| Formula | Space group | Case | Functional | Remark | Result |
|---|---|---|---|---|---|
| orthorhombic Nb3MoRu2 intermetallic | Cmmm, No. 65 | - | PET-MAD-S 1.6 (machine-learned potential) | without LO-TO splitting | highest zone-center phonon 229 cm-1 |
| tetragonal Mn3Co4Ge (manganese cobalt germanide) | I4/mmm, No. 139 | +1.6% biaxial strain in the (100) plane | HISS | - | calculated band gap 0.00 eV |